Computed values

We ran RPBE on Cu self-diffusion along the Σ3 (112)[1-10] symmetric tilt grain boundary in fcc Cu (remark: the same calculation in r2SCAN missed its lab check) and found that its migration barrier of the Cu vacancy (along [1-10]) is 0.31 eV, its migration barrier of the Cu vacancy (along [11-1]) is 0.56 eV, its migration barrier of the Cu self-interstitial (along [1-10]) is 0.33 eV and its migration barrier of the Cu self-interstitial (along [11-1]) is 0.34 eV.